Calculated properties

PET-OMAD-S (machine-learned potential) run on TlAlSb₂ in P4̄m2 finished: volume = 32.6 Å³ per atom
PBE+D3(BJ) run on Sn₂S₃Se in Imm2, under biaxial strain of +0.75% in the (001) plane finished: volume = 24.5 Å³ per atom
DFT (PBEsol) run on Ti₂FePt₃ in R3̄m (remark: doubtful) finished: volume = 15.3 Å³ per atom
DFT (PBEsol) run on PbCaHfSnO₆ in F4̄3m finished: volume = 13.4 Å³ per atom
DFT (PBEsol) run on In₅P₄Sb in R3m, under biaxial strain of -2% in the (0001) plane finished: volume = 26.4 Å³ per atom
PBE+D3(BJ) run on SnSSe in Cm, ε_[010] = +1%, uniaxial finished: volume = 24.2 Å³ per atom
DFT (PBEsol) run on Nb₃HfO₈ in Imm2 (remark: doubtful: the cell isn't fully relaxed) finished: volume = 11.9 Å³ per atom
DFT (PBEsol) run on Ta6NbC7 in R-3m, at 9 GPa finished: volume = 10.7 Å³ per atom
DFT (PBE) run on ScCrB4 in Pmmm finished: volume = 8.7 Å³ per atom
DFT (PBE) run on InGa₄AsSb₄ in R3m finished: volume = 30.0 Å³ per atom
DFT (PBE) run on TiVW2N2 in C2221, -3% biaxial strain in the (001) plane finished: volume = 11.2 Å³ per atom
SevenNet-0 (machine-learned potential) run on Ti₂InN MAX phase, ε_[112̄0] = -0.75%, uniaxial finished: volume = 14.5 Å³ per atom
PET-OMat-S (machine-learned potential) run on MnFe₂Ni₃ in P4/mmm, under biaxial strain of -1.6% in the (001) plane finished: volume = 11.1 Å³ per atom
DFT (PBEsol) run on Sc2InN3 in C2/m, -1.5% uniaxial strain along [001] finished: volume = 11.6 Å³ per atom
DFT (PBEsol) run on WMoN₂ in Pmm2 finished: volume = 10.0 Å³ per atom
DFT (PBE) run on ZrTiVN₃ in P3̄m1, P3̄m1 ordering, 0% unlike pairs finished: volume = 10.1 Å³ per atom
DFT (PBE) run on V2Mo11Co13 in R-3m finished: volume = 12.8 Å³ per atom
DFT (r2SCAN) run on WSiC₂ in P6₃mc finished: volume = 11.6 Å³ per atom
DFT (PBE) run on Al2PAs in Pm, +0.8% uniaxial strain along [010] finished: volume = 22.2 Å³ per atom
DFT (PBEsol) run on Cu₃Al₂ in C2/m, under biaxial strain of +0.5% in the (001) plane finished: volume = 12.7 Å³ per atom
DFT (PBE) run on ScB₅N₆ in P3m1 finished: volume = 7.1 Å³ per atom
PET-OMat-S (machine-learned potential) run on Ba₂TiSnO₆ in P4/mmm, under biaxial strain of +1.6% in the (100) plane finished: volume = 14.2 Å³ per atom
DFT-LDA run on ZrMoPI in Pmm2 finished: volume = 20.6 Å³ per atom
DFT (PBEsol) run on GeSiO₄ in P2₁ finished: volume = 15.6 Å³ per atom